Crystal	Case	Functional	Remark	Result
Ir(acac)(CO)2 adsorbed on Ir(111) precovered with 5.0 C2H5 per nm²	1.61 nm² cell, acac: acetylacetonate	RPBE//rev-vdW-DF2	the same calculation in rev-vdW-DF2 missed its lab check on clean surfaces	adsorption energy (negative if bound) 1.73 eV; change in adsorption energy from the clean surface (positive if weaker) 2.70 eV
gaseous TeO	name: tellurium monoxide	binary-encounter-Bethe (BEB) theory on Hartree-Fock orbitals with an ωB97M-V threshold	this method missed its lab check	peak total electron-impact ionization cross section 6.09 Å²
adsorbed cyclo-CH2CHCHCHCHCH on the (111) surface of platinum	-	RPBE//rev-vdW-DF2	the same calculation in rev-vdW-DF2 missed its lab check	formation energy (against CH4(g) and H2(g)) 6.68 eV
gaseous OsF5	name: osmium pentafluoride	G0W0@ωB97X-D3(BJ)//ωB97X-D3(BJ)	not checked against measurements	binding energy of occupied level 7 (counted from the highest, with levels of like energy grouped) 16.1 eV; binding energy of occupied level 8 (counted from the highest, with levels of like energy grouped) 16.5 eV; binding energy of occupied level 9 (counted from the highest, with levels of like energy grouped) 16.9 eV; binding energy of occupied level 10 (counted from the highest, with levels of like energy grouped) 17.7 eV; binding energy of occupied level 11 (counted from the highest, with levels of like energy grouped) 18.2 eV; binding energy of occupied level 12 (counted from the highest, with levels of like energy grouped) 18.8 eV
clean Re(0001) single-crystal surface	ordered monolayer of the amine C18H39N (R-NH2 → RNH2*, R = octadecyl), 3.81 molecules per nm², 1 per cell	rev-vdW-DF2	this kind of calculation missed its lab check; such tilts were far too large	tilt of the tails from the surface normal 48 degrees
SiHCl3(a) → SiCl3(a) + H(a) on Si-terminated Mo3Si(110) predosed to a coverage of 11.8 N atoms/nm²	1.35 nm² cell	rev-vdW-DF2	the layer has a lower arrangement that the search missed; the surface itself rearranges; counts from the reactant's rearranged layer; may include a further rebuilding of the surface	Si-H distance in the transition state (breaking bond) 1.57 Å; magnitude of the transition state's imaginary frequency (rigid slab) 220 cm-1; net Bader charge on the adsorbate in the transition state -0.20 e; zero-point correction to the forward barrier -0.07 eV
reaction Al(EtCp)(CH3)2* → Al(EtCp)(CH3)* + CH3* on Al/Ru-terminated RuAl(110)	-	optB88-vdW//rev-vdW-DF2	the same calculation in rev-vdW-DF2 missed its lab check; the top lies below the separated reactants or products	energy of the transition state relative to the gas-phase reactant -2.93 eV
the aqueous reaction H3PO4 + H8O7Si5 (SMILES O[Si]12O[SiH2]O[SiH](O[SiH2]O1)O[SiH2]O2) → H2O + H9O10PSi5 (SMILES O=P(O)(O)O[Si]12O[SiH2]O[SiH](O[SiH2]O1)O[SiH2]O2)	undissociated molecules at 1 mol/L in pure water, no explicit solvent	PBE0-D3(BJ)/SMD//B3LYP-D4	checked against only a few measurements	Gibbs energy of reaction at 25 °C 15.1 kJ/mol
product-complex minimum on the gas-phase potential energy surface for the protolysis Rh(CH2CHCH2)3 + HBr → Rh(CH2CHCH2)2Br + CH3CHCH2	singlet	PW6B95-D3(BJ)//ωB97X-D3(BJ)	not checked against measurements	enthalpy at 298 K relative to the separated reactants -124.7 kJ/mol
bare β-Ga2O3(010)	ordered monolayer of the sulfonic acid C10H5F17O3S (R-SO3H → RSO3* + H*, R = 1H,1H,2H,2H-perfluorodecyl, H* on a surface anion)	rev-vdW-DF2	this kind of calculation missed its lab check	packing density with the lowest energy per molecule (out of 1.46 and 2.91) 1.46 molecules/nm²
amorphous In-Ga-Zn oxide (In:Ga:Zn = 4:1:1)	O atom (bonded to 2 In and 1 Ga; 2.96 Å from the defect) at an O vacancy holding one H (charge +1; as H on metal; the missing O was bonded to 3 In and 1 Zn; nearest metals In at 2.2 Å, In at 2.3 Å, Zn at 2.5 Å, In at 2.6 Å and Ga at 3.3 Å)	LAK on r²SCAN geometries	such values missed their lab check; a learned potential made the glass	quadrupole coupling C_Q of ¹⁷O 3.53 MHz
monoclinic HfO2(001)/amorphous SiO2 stack	O vacancy (charge -2; 2.5 Å into the monoclinic HfO2 from the interface; nearest its centre are Hf at 1.8 Å, Hf at 2.0 Å and Hf at 2.2 Å) in a stack	PBEsol on HSE06 geometries	atoms' shifts narrowly missed their lab check; one small model of the interface	initial-state O 1s binding-energy shift caused by the defect (one atom 2.6 Å from the defect's centre, the higher in value of 2 sorts there) -0.38 eV; initial-state O 1s binding-energy shift caused by the defect (one atom 2.8 Å from the defect's centre, the lower in value of 2 sorts there) -0.67 eV; initial-state O 1s binding-energy shift caused by the defect (one atom 2.8 Å from the defect's centre, the higher in value of 2 sorts there) -0.61 eV; initial-state O 1s binding-energy shift caused by the defect (mean over 2 atoms 3.1 Å from the defect's centre) -0.47 eV; initial-state O 1s binding-energy shift caused by the defect (one atom 3.4 Å from the defect's centre) -0.56 eV; initial-state O 1s binding-energy shift caused by the defect (one atom 3.5 Å from the defect's centre) -0.53 eV
amorphous GeSe with one added Ru atom	charge -1, mean over cells' lowest sites	DFT-r2SCAN	this method missed its lab check; a learned potential made the glass; charge or spin leaves the guest in some cells; an electronic state is unsure	distance from Ru to its nearest atom 2.38 Å
2H-AlN	Al vacancy adjacent to Al-site Ge, charge +1, spin 3/2, about Cs symmetry, nucleus: Ge with 4 N at 1.81 to 1.89 Å, part of the defect, 3.75 Å from the atom with the most spin	DD-PBE0 on HSE06 geometries	-	quadrupole coupling eQVzz/h of ⁷³Ge 26.2 MHz; net spin on the atom (in its Voronoi cell) -0.001 electrons
amorphous InZnO_x (In/Zn = 1/5)	In atom (bonded to 5 O; 3.64 Å from the defect) at an O vacancy (charge 0; the missing O was bonded to 1 In and 3 Zn; nearest metals Zn at 1.7 Å, Zn at 1.7 Å, Zn at 1.7 Å, In at 2.5 Å and In at 3.4 Å)	LAK on r²SCAN geometries	such values missed their lab check, which had only other elements; a learned potential made the glass	quadrupole coupling C_Q of ¹¹⁵In -291 MHz
grain-boundary Cl in fcc Ag, S11 (113)[1-10] symmetric tilt boundary	one solute atom per 0.70 nm²	DFT-r2SCAN	not checked against measurements	free-surface segregation energy from a substitutional site in bulk Ag (negative if bound) (solute left where the cleavage finds it) -1.85 eV